Relaxed structures from a DFT study of a CuInP2S6-type monolayer of AgAlP2S6

They can include metastable forms, forms that only their symmetry keeps from distorting, and reference structures, such as a clean host or a free molecule. Many lattices were held, and may come from another functional.

A free-standing sheet (1 Ag, 1 Al, 2 P and 6 S atoms), relaxed in r2SCAN+rVV10:
10
Lattice="5.2112 -3.0087 0 5.2112 3.0087 0 0 0 18" pbc="T T F"
S 5.423 -1.051 7.386
S 8.622 -0.795 7.385
S 6.801 1.847 7.385
P 0 0 7.907
Ag 3.473 0.001 9.007
Al 6.948 0 9.003
P 0 0 10.1
S 6.8 -1.847 10.622
S 8.622 0.794 10.622
S 5.424 1.051 10.621

A free-standing sheet (1 Ag, 1 Al, 2 P and 6 S atoms), relaxed in r2SCAN+rVV10 with the lattice free:
10
Lattice="5.2112 -3.0087 0 5.2112 3.0087 0 0 0 18" pbc="T T F"
S 5.423 -1.051 7.382
S 8.621 -0.795 7.382
S 6.8 1.846 7.382
P 0 0 7.904
Ag 3.474 0 9
Al 6.948 0 9
P 0 0 10.096
S 6.8 -1.846 10.618
S 8.621 0.795 10.618
S 5.423 1.051 10.618

A free-standing sheet (1 Ag, 1 Al, 2 P and 6 S atoms), relaxed in r2SCAN:
10
Lattice="5.2318 -3.0206 0 5.2318 3.0206 0 0 0 18" pbc="T T F"
S 5.448 -1.062 7.386
S 8.659 -0.791 7.386
S 6.819 1.854 7.385
P 0 0 7.906
Ag 3.487 0.001 9.007
Al 6.976 0 9.003
P 0 0 10.099
S 6.819 -1.853 10.621
S 8.66 0.79 10.621
S 5.45 1.062 10.62

A free-standing sheet (1 Ag, 1 Al, 2 P and 6 S atoms), relaxed in r2SCAN with the lattice free:
10
Lattice="5.2318 -3.0206 0 5.2318 3.0206 0 0 0 18" pbc="T T F"
S 5.449 -1.063 7.382
S 8.659 -0.791 7.382
S 6.819 1.854 7.382
P 0 0 7.903
Ag 3.488 0 9
Al 6.976 0 9
P 0 0 10.097
S 6.819 -1.854 10.618
S 8.659 0.791 10.618
S 5.449 1.063 10.618

A free-standing sheet (1 Ag, 1 Al, 2 P and 6 S atoms), relaxed in PBEsol:
10
Lattice="5.1743 -2.9874 0 5.1743 2.9874 0 0 0 18" pbc="T T F"
S 5.374 -1.018 7.387
S 8.543 -0.81 7.385
S 6.779 1.83 7.385
P 0 0 7.904
Ag 3.449 0.001 9.009
Al 6.899 0.001 9.002
P 0 -0.001 10.101
S 6.779 -1.829 10.621
S 8.543 0.808 10.621
S 5.377 1.018 10.62

A free-standing sheet (1 Ag, 1 Al, 2 P and 6 S atoms), relaxed in PBEsol with the lattice free:
10
Lattice="5.1743 -2.9874 0 5.1743 2.9874 0 0 0 18" pbc="T T F"
S 5.376 -1.019 7.383
S 8.543 -0.81 7.383
S 6.779 1.829 7.383
P 0 0 7.901
Ag 3.45 0 9
Al 6.899 0 9
P 0 0 10.099
S 6.779 -1.829 10.617
S 8.543 0.81 10.617
S 5.376 1.019 10.617

A free-standing sheet (1 Ag, 1 Al, 2 P and 6 S atoms), relaxed in LDA:
10
Lattice="5.1276 -2.9604 0 5.1276 2.9604 0 0 0 18" pbc="T T F"
S 5.316 -0.996 7.398
S 8.46 -0.817 7.397
S 6.734 1.815 7.397
P 0 0 7.908
Ag 3.417 0.001 9.009
Al 6.837 0.001 9.002
P 0 -0.001 10.097
S 6.733 -1.814 10.609
S 8.459 0.815 10.609
S 5.319 0.996 10.608

A free-standing sheet (1 Ag, 1 Al, 2 P and 6 S atoms), relaxed in LDA with the lattice free:
10
Lattice="5.1276 -2.9604 0 5.1276 2.9604 0 0 0 18" pbc="T T F"
S 5.318 -0.997 7.395
S 8.46 -0.817 7.395
S 6.733 1.814 7.395
P 0 0 7.906
Ag 3.418 0 9
Al 6.837 0 9
P 0 0 10.094
S 6.733 -1.814 10.605
S 8.46 0.817 10.605
S 5.318 0.997 10.605
